* rhombohedral calcium zirconium borate (R-3, no. 148): r2SCAN+rVV10 lowest optical phonon frequency 154 cm^-1, highest Γ-point phonon frequency including LO–TO splitting 1396 cm^-1, total width of the hyperbolic bands 406 cm^-1
* monoclinic sodium hexabromoplatinate (P21/c, no. 14): r2SCAN+rVV10 lowest optical phonon frequency 28 cm^-1, highest Γ-point phonon frequency including LO–TO splitting 236 cm^-1, ν(Na) for oscillation in unison with its own images 125 cm^-1
* LiSb5S8 (P-1): r2SCAN+rVV10 lowest optical phonon frequency 33 cm^-1, highest Γ-point phonon frequency including LO–TO splitting 407 cm^-1
* monoclinic I4OTaTl (C2/m, no. 12): r2SCAN+rVV10 lowest optical phonon frequency -44 cm^-1, highest Γ-point phonon frequency including LO–TO splitting 551 cm^-1
* monoclinic gallium sesquisulfide (C2, no. 5): r2SCAN+rVV10 lowest optical phonon frequency 83 cm^-1, highest Γ-point phonon frequency including LO–TO splitting 442 cm^-1, total width of the hyperbolic bands 166 cm^-1
* cubic BrCl3Sr2 (Pn-3m, no. 224): r2SCAN+rVV10 lowest optical phonon frequency 49 cm^-1, highest vibrational frequency 217 cm^-1
* tetragonal Br2Cs3I4La (P42/m, no. 84): r2SCAN+rVV10 lowest optical phonon frequency -8 cm^-1, highest vibrational frequency 171 cm^-1
* trigonal IO6RhSr (P312, no. 149): r2SCAN+rVV10 lowest optical phonon frequency 134 cm^-1, highest Γ-point phonon frequency including LO–TO splitting 702 cm^-1, total width of the hyperbolic bands 225 cm^-1
* rhombohedral KPb2SbTe4 (R-3m, no. 166): r2SCAN+rVV10 lowest optical phonon frequency 31 cm^-1, highest Γ-point phonon frequency including LO–TO splitting 161 cm^-1
* rhombohedral C3Li2N6Zr (R-3c, no. 167): r2SCAN+D4 lowest optical phonon frequency -17 cm^-1, highest Γ-point phonon frequency including LO–TO splitting 2283 cm^-1
* tetragonal H4I2NNa (P-42m, no. 111): r2SCAN+rVV10 lowest optical phonon frequency 25 cm^-1, highest Γ-point phonon frequency including LO–TO splitting 3283 cm^-1, ν(Na) for oscillation in unison with its own images 86 cm^-1
* CsF3 (R-3m): r2SCAN+rVV10 lowest optical phonon frequency 108 cm^-1, highest Γ-point phonon frequency including LO–TO splitting 610 cm^-1, total width of the hyperbolic bands 239 cm^-1